First-principles data

When CrB-type ScSi (+1% biaxial strain parallel to (100)) is calculated with DFT-PBEsol, the DOS near E<sub>F</sub> (about ±0.2 eV) is 0.542 states/eV per atom, the average v<sub>F</sub> is 4.185 10⁵ m/s, the strain-induced change in total energy is 2.551 meV per atom and the average in-plane normal stress (+ tensile, − compressive) is 2.163 GPa.
When CrSi [P2<sub>1</sub>3] (+3% biaxial (111) strain at constant perpendicular cell length) is calculated with BEEF-vdW (remark: doubtful: the average over energy may be far from the value at the Fermi level itself, and can even change the other way), the DOS near E<sub>F</sub> (about ±0.2 eV) is 1.184 states/eV per atom.
We ran MS2 on Hf<sub>3</sub>TaP<sub>4</sub> [P3m1] and found that its DOS near E<sub>F</sub> (about ±0.2 eV) is 0.310 states/eV per atom.
When In<sub>3</sub>Sn [P6<sub>3</sub>/mmc] is calculated with SCAN+rVV10 (remark: doubtful), the DOS near E<sub>F</sub> (about ±0.2 eV) is 0.448 states/eV per atom.
We ran DFT-PBEsol on δ-Al3Ni2 [P-3m1] (+3% shear strain between [1-100] and [11-20]) and found that its DOS near E<sub>F</sub> (about ±0.2 eV) is 0.265 states/eV per atom, its strain-induced change in total energy is 3.122 meV per atom and its tangential stress is 2.499 GPa.
When Rh4NiCu5 [P3m1] (+1% biaxial strain in the (0001) plane, other dimensions held) is calculated with DFT-PBEsol (remark: doubtful), the DOS near E<sub>F</sub> (about ±0.2 eV) is 1.080 states/eV per atom.
When Nb<sub>4</sub>Ag [I4/m] (keeping the Mo<sub>4</sub>Ag lattice) is calculated with DFT (LDA), the DOS near E<sub>F</sub> (about ±0.2 eV) is 0.931 states/eV per atom.
When TaW2Ga [Ama2] (on the lattice of TaW2Sn) is calculated with DFT-r2SCAN, the DOS near E<sub>F</sub> (about ±0.2 eV) is 0.367 states/eV per atom.
We ran r2SCAN+rVV10 on ZrTiSe4 [P2/m] (-1% biaxial strain in the (001) plane) and found that its DOS near E<sub>F</sub> (about ±0.2 eV) is 0.098 states/eV per atom.
When CoRh<sub>2</sub>Al<sub>2</sub> [I4/mmm] is calculated with DFT-PBEsol, the DOS near E<sub>F</sub> (about ±0.2 eV) is 1.017 states/eV per atom, the spin polarization ratio near the Fermi energy is -61.43 % and the maximum atom-resolved spin moment is 1.918 μB.
We ran DFT-PBEsol on Ti<sub>2</sub>CSn [P6<sub>3</sub>/mmc] (keeping the Ti<sub>2</sub>CGe lattice) and found that its DOS near E<sub>F</sub> (about ±0.2 eV) is 0.392 states/eV per atom.
When Lu<sub>3</sub>Al<sub>7</sub> [Cmmm] is calculated with r2SCAN+SOC, the DOS near E<sub>F</sub> (about ±0.2 eV) is 0.524 states/eV per atom.
We ran r2SCAN-L on Au<sub>3</sub>In<sub>2</sub> [P-3m1] and found that its DOS near E<sub>F</sub> (about ±0.2 eV) is 0.285 states/eV per atom.
When Nb<sub>2</sub>GeSe<sub>2</sub> [R-3m] (uniaxial strain ∥ [1-100]: -3.6%) is calculated with rev-vdW-DF2, the DOS near E<sub>F</sub> (about ±0.2 eV) is 0.681 states/eV per atom, the strain-induced change in total energy is 8.191 meV per atom and the uniaxial normal stress (compression negative) is -3.180 GPa.
When Ti<sub>2</sub>WP<sub>2</sub> [P4/mbm] is calculated with WC, the DOS near E<sub>F</sub> (about ±0.2 eV) is 0.570 states/eV per atom.
When MnCuCoAl [F-43m] is calculated with DFT-HSE06, the DOS near E<sub>F</sub> (about ±0.2 eV) is 0.178 states/eV per atom, the spin polarization ratio near the Fermi energy is 33.86 %, the polycrystalline shear modulus in the Voigt-Reuss-Hill approximation is 73.26 GPa, the modulus of elasticity (Hill average) is 181.5 GPa, the elastic stiffness constant C<sub>11</sub> is 165.4 GPa and the elastic stiffness constant C<sub>12</sub> is 90.93 GPa.
When Sc<sub>4</sub>PSeS<sub>2</sub> [P2/m] (+2% biaxial strain parallel to (100)) is calculated with DFT-r2SCAN, the DOS near E<sub>F</sub> (about ±0.2 eV) is 0.448 states/eV per atom, the strain-induced change in total energy is 7.391 meV per atom and the average in-plane normal stress (+ tensile, − compressive) is 3.229 GPa.
When La<sub>2</sub>PtAs<sub>2</sub> [P6<sub>3</sub>/mmc] (+3% biaxial (0001) strain at constant perpendicular cell length) is calculated with N12, the DOS near E<sub>F</sub> (about ±0.2 eV) is 0.093 states/eV per atom, the strain-induced change in total energy is 29.15 meV per atom and the average in-plane normal stress (+ tensile, − compressive) is 6.113 GPa.
When MnAl6Si2 [P-62m] is calculated with DFT-r2SCAN, the DOS near E<sub>F</sub> (about ±0.2 eV) is 0.281 states/eV per atom, the polycrystalline shear modulus in the Voigt-Reuss-Hill approximation is 61.61 GPa, the modulus of elasticity (Hill average) is 154.3 GPa, the elastic stiffness constant C<sub>11</sub> is 205.7 GPa, the elastic stiffness constant C<sub>12</sub> is 67.91 GPa and the elastic stiffness constant C<sub>13</sub> is 70.38 GPa.
We ran PBEsol+U on Y<sub>2</sub>TeS [R-3m] and found that its DOS near E<sub>F</sub> (about ±0.2 eV) is 0.363 states/eV per atom and its average v<sub>F</sub> is 3.865 10⁵ m/s.
When CoRh [Pnma] is calculated with OFR2, the DOS near E<sub>F</sub> (about ±0.2 eV) is 1.468 states/eV per atom, the spin polarization ratio near the Fermi energy is 11.97 % and the maximum atom-resolved spin moment is 1.874 μB.
We ran DFT-PBEsol on MnNbO3 [R-3c] (spins alternating (0001) planes) and found that its DOS near E<sub>F</sub> (about ±0.2 eV) is 0.661 states/eV per atom, its maximum atom-resolved spin moment is 4.231 μB and its energy difference ΔE with respect to the ferromagnetically initialised state is 76.90 meV per Mn atom.
We ran SCAN on Zr2TiWSi4 [Pm] (+1.5% biaxial strain in the (001) plane) and found that its DOS near E<sub>F</sub> (about ±0.2 eV) is 0.510 states/eV per atom.
We ran DFT-PBEsol on TaAu<sub>5</sub> [P4/mmm] and found that its DOS near E<sub>F</sub> (about ±0.2 eV) is 0.453 states/eV per atom.
When Au6InSn [Cmmm] (+1.5% shear strain between [100] and [010]) is calculated with r2SCAN-L, the DOS near E<sub>F</sub> (about ±0.2 eV) is 0.357 states/eV per atom.
When CrRh3 [Pmmn] is calculated with DFT (LDA), the DOS near E<sub>F</sub> (about ±0.2 eV) is 1.062 states/eV per atom.
When B19 MoRh [Pmma] (+2.4% uniaxial strain along [100], other dimensions held) is calculated with v2-sregTM, the DOS near E<sub>F</sub> (about ±0.2 eV) is 0.813 states/eV per atom and the average v<sub>F</sub> is 5.058 10⁵ m/s.
When Ag<sub>2</sub>SrO<sub>2</sub> [P-3m1] (keeping the Na<sub>2</sub>SrO<sub>2</sub> lattice) is calculated with DFT-PBEsol, the DOS near E<sub>F</sub> (about ±0.2 eV) is 0.364 states/eV per atom, the polycrystalline shear modulus in the Voigt-Reuss-Hill approximation is 32.08 GPa, the modulus of elasticity (Hill average) is 87.72 GPa, the elastic stiffness constant C<sub>11</sub> is 151.3 GPa, the elastic stiffness constant C<sub>12</sub> is 76.22 GPa and the elastic stiffness constant C<sub>13</sub> is 102.2 GPa.
We ran DFT-r2SCAN on SrCo<sub>4</sub>P<sub>3</sub> [P4/mmm] (keeping the SrRh<sub>4</sub>P<sub>3</sub> lattice) and found that its DOS near E<sub>F</sub> (about ±0.2 eV) is 0.746 states/eV per atom.
We ran SOGGA11 on Cs2MoI6 [P-3m1] (on the lattice of Cs2UI6) and found that its DOS near E<sub>F</sub> (about ±0.2 eV) is 0.701 states/eV per atom, its spin polarization ratio near the Fermi energy is 100 % and its maximum atom-resolved spin moment is 1.575 μB.
When NiB<sub>4</sub> [R-3m] is calculated with DFT-HSE06, the DOS near E<sub>F</sub> (about ±0.2 eV) is 0.102 states/eV per atom, the polycrystalline shear modulus in the Voigt-Reuss-Hill approximation is 176.7 GPa, the modulus of elasticity (Hill average) is 433.3 GPa, the elastic stiffness constant C<sub>11</sub> is 432.7 GPa, the elastic stiffness constant C<sub>12</sub> is 117.4 GPa and the elastic stiffness constant C<sub>13</sub> is 194.2 GPa.
We ran DFT-r2SCAN on Hf<sub>5</sub>TeS<sub>3</sub> [Cm] and found that its DOS near E<sub>F</sub> (about ±0.2 eV) is 0.456 states/eV per atom.